{"formula": "O impurity at the Σ5 (210)[001] symmetric tilt grain boundary in face-centered cubic Rh", "case": "one segregated atom for every 0.81 nm² of boundary", "xc": "DFT (r2SCAN)", "remark": "this method missed its lab check", "impurity segregation energy at the preferred site with respect to an interstitial position in bulk Rh (negative = exothermic) [eV]": -1.50}
{"formula": "oxygen at the coincidence-lattice interface of rhodium (111) with the nitrogen-terminated (111) face of TiN", "case": "1.00 nm² of interface per solute atom, surface cell ratio 16:13, relative rotation 13.9°, residual TiN strain -0.4% / -0.4%", "xc": "RPBE", "remark": "not checked against measurements; an idealized interface, with no sites tried inside the TiN", "impurity segregation energy at the preferred site with respect to an interstitial position in bulk Rh (negative = exothermic) [eV]": -1.31}
{"formula": "B-doped Rh(111)/bcc Ta(110) coincidence interface", "case": "A = 0.75 nm² per solute, coincidence lattice of 6:5 surface meshes, azimuthal rotation 19.5°, Ta strained by -0.4% and -2.4%", "xc": "DFT (r2SCAN)", "remark": "not checked against measurements; an idealized interface, with no sites tried inside the Ta", "impurity segregation energy at the preferred site with respect to an interstitial position in bulk Rh (negative = exothermic) [eV]": -0.25}
{"formula": "interfacial O in the Rh(111)/N-TaN(0001) coincidence interface (N-terminated TaN, WC structure type)", "case": "solute at the most compressed of the Rh sites, 1.00 nm² of interface per solute, matching 16:13 surface unit cells, rotated 13.9°, TaN at 1.5% and 1.5% strain", "xc": "DFT (r2SCAN)", "remark": "not checked against measurements; an idealized interface, with no sites tried inside the TaN; the solute relaxes over 1 Å off that site", "ΔE_seg from a bulk Rh interstitial site (negative = attractive) [eV]": 0.12}